HSE06-D3(BJ)//r²SCAN+rVV10 gives the reaction AsH2C(CH3)3(g) → AsHC(CH3)3* + H* (dissociative adsorption; AsHC(CH3)3 goes to the In atom and H to the As atom) at a threefold atom at the trench's edge and the dimer atom that it bears (bare In and bare As) on clean β2(2×4) reconstruction of InAs(001) (2.96 nm² surface cell) (remark: r2SCAN+rVV10 missed its lab check on barriers) an activation barrier relative to the adsorbed state of 1.18 eV, a transition-state energy relative to the separated reactants of -0.11 eV and a reverse activation barrier Ea(rev) of 1.08 eV. r²SCAN+rVV10//rev-vdW-DF2 gives Ru(chd)(CO) adsorbed on Al/Ru-terminated RuAl(110) (chd: 1,3-cyclohexadiene) (remark: the same calculation in rev-vdW-DF2 missed its lab check; the slab's lower magnetic state isn't used) a formation energy taking Ru(s), CH4(g), H2O(g) and H2(g) as the reference states of 7.00 eV. PBE0-D3(BJ)//ωB97X-D3(BJ) gives the MoBr4···SiH2Cl2 precursor complex on the gas-phase silylation pathway to Mo(SiHCl2)Br3 + HBr (S = 1) (remark: not checked against measurements) an enthalpy relative to the separated reactants at 298 K of -11.8 kJ mol⁻¹. rev-vdW-DF2 gives HCHO on Ru(0001) with 2.9 preadsorbed CH2CHCH2 per nm² (surface cell area 1.02 nm²) (remark: this method missed its lab check on clean surfaces) an adsorption energy, with more negative values meaning stronger binding of -1.49 eV and an adsorption energy difference from the bare surface (positive if weaker) of -0.09 eV.